amorphous gallium-zinc oxide (2:1 Ga:Zn), H atom (neighbours Ga at 1.58 Å (which has 3 O); nearest O at 2.79 and 2.84 Å) at an O vacancy holding one H (charge 0; as H on metal; the missing O was bonded to 3 Ga; nearest metals Ga at 2.2 Å, Ga at 2.3 Å, Ga at 2.4 Å, Ga at 2.7 Å and Zn at 3.0 Å) / LAK on r²SCAN geometries (remark: not checked against measurements; a learned potential made the glass; this form is never the stable one in HSE06) / isotropic part of the ¹H hyperfine tensor 38.3 MHz / principal ¹H hyperfine coupling constant of least magnitude 35.1 MHz / ¹H hyperfine coupling tensor principal component (intermediate in magnitude) 36.9 MHz / ¹H hyperfine coupling tensor principal component (largest in magnitude) 42.9 MHz
amorphous oxide with a metal composition of In:Ga:Zn = 2:3:1, H atom (neighbours Ga at 1.53 Å (which has 3 O); nearest O at 2.33 and 2.36 Å) at an O vacancy holding one H (charge 0; as H on metal; the missing O was bonded to 2 In and 2 Ga; nearest metals Ga at 2.0 Å, In at 2.1 Å, Ga at 2.2 Å, In at 2.2 Å and Zn at 3.4 Å) / HSE06 on r²SCAN geometries (remark: not checked against measurements; a learned potential made the glass; it may ionize in a larger cell; this form is never the stable one in HSE06) / isotropic part of the ¹H hyperfine tensor 57.6 MHz / principal ¹H hyperfine coupling constant of least magnitude 54.3 MHz / ¹H hyperfine coupling tensor principal component (intermediate in magnitude) 56.4 MHz / ¹H hyperfine coupling tensor principal component (largest in magnitude) 62.1 MHz